Calculated properties

According to HSE06, Sn-site In (site 1 of 2) in trigonal TiSn<sub>2</sub>PtSe<sub>8</sub> (No. 156) (1 in every 6 substituted) (remark: doubtful: it includes the strain energy of another functional's geometry) has a substitution energy E<sub>sub</sub> of 0.54 eV.
According to PBEsol, In-site Pb in tetragonal MgRh<sub>3</sub>In<sub>2</sub> (No. 123) (1 in every 8 substituted) has a substitution energy E<sub>sub</sub> of 1.11 eV.